1. hexagonal yttrium oxycyanamide [P6₃/mmc]: AFQMC on the volume (against r2SCAN) ΔV/V (AFQMC − DFT) -0.2 %
2. trigonal GaSiO₃ [P-31m]: AFQMC on the volume (against r2SCAN) ΔV/V (AFQMC − DFT) 0.0 %
3. Li2CaO2 [P-3m1]: AFQMC on the volume (against r2SCAN+rVV10) ΔV/V (AFQMC − DFT) 1.8 %
4. Al4C2SeS [I-4]: AFQMC on the volume (against r2SCAN) ΔV/V (AFQMC − DFT) 0.1 %
5. MgCdZn2Se4 [I-42m]: AFQMC on the volume (against r2SCAN) ΔV/V (AFQMC − DFT) -1.1 %
6. monoclinic GeSi₂O₆ [C2]: AFQMC on the volume (against r2SCAN) ΔV/V (AFQMC − DFT) -0.9 %